## monoclinic SnGe3Se4 (space group Pm)
SevenNet-l3i5 (machine-learned potential) results
formation energy: -0.3 eV/atom

## rhombohedral Si5Ge2Sn3 (space group R3m)
r2SCAN meta-GGA results
remark: doubtful: it includes the strain energy of another functional's geometry
formation energy: 0.2 eV/atom

## ZrSi5N8 (space group I-4)
DFT-LDA results
remark: doubtful: it includes the strain energy of another functional's geometry
formation energy: -1.3 eV/atom

## trigonal Zn5HgS6 (space group P3m1)
PET-OMat-S (machine-learned potential) results
formation energy: -0.7 eV/atom